* MgV2O6 [C2/m], at 2 GPa: PBEsol volumetric mass density 3.831 g/cm^3, average nearest-neighbour interatomic distance 1.749 Å, minimum first-shell distance around V 1.676 Å, longest V bond length in the first coordination shell 2.118 Å, volume change -18.67 %